First-principles data

| Crystal | Space group | System | Theory | Remark | Result |
|---|---|---|---|---|---|
| Cd₃HgS₂Se₂ | #160 | (112̄0) biaxial strain, ε_∥ = +1.6%, ε_⊥ = 0 | DFT-r2SCAN | - | energy relative to the unstrained cell 4.677 meV/atom; mean in-plane stress, positive in tension 1.866 GPa |
| Hg₃Zn₃SSe₅ | #156 | - | Stillinger-Weber (force field) | - | bulk modulus 62 GPa |
| PtZn₇ | #225 | - | PBEsol+SOC | - | density of states within about 0.2 eV of the Fermi level 0.242 states/eV per atom |
| CaTiCl₅ | #15 | - | HISS | - | largest spin moment on one atom 0.881 μB |
| NaLiAuF6 | P-31c | - | BLYP | doubtful: it includes the strain energy of another functional's geometry | formation energy -2.02 eV per atom |
| TiMoSe2Te2 | P3m1 | +1.6% biaxial strain in the (0001) plane | rev-vdW-DF2 | - | energy relative to the unstrained cell 4.186 meV/atom; mean in-plane stress, positive in tension 1.990 GPa |
| 1T-zirconium(IV) telluride | #164 | +0.8% axial strain in the [11̄00] direction | HSE06+D3(BJ) | - | density of states within about 0.2 eV of the Fermi level 0.126 states/eV per atom |
| Ag₂MgGeS₂Se₂ | #42 | - | DFT-PBEsol | - | shear modulus (Hill average) 15.56 GPa; Young's modulus (Hill average) 42.93 GPa; Poisson's ratio (Hill average) 0.379; longitudinal speed of sound in a polycrystal 4.112 km/s; transverse speed of sound in a polycrystal 1.814 km/s |
| Sn₅C₄O | #166 | - | SOGGA | - | density of states within about 0.2 eV of the Fermi level 0.195 states/eV per atom |
| Pd₂AuTe₆ | #163 | - | SevenNet-l3i5 (machine-learned potential) | - | volume 25.9 Å³ per atom |
| YPt₂B₂ | #70 | - | DFT-PBEsol | - | volume 14.9 Å³ per atom |
| cobalt(II) metaphosphate | #162 | - | SevenNet-l3i5 (machine-learned potential) | not the ground state | elastic constant C44 31.59 GPa; Poisson's ratio (Hill average) 0.301; longitudinal speed of sound in a polycrystal 7.500 km/s; transverse speed of sound in a polycrystal 4.002 km/s; elastic Debye temperature 648.1 K |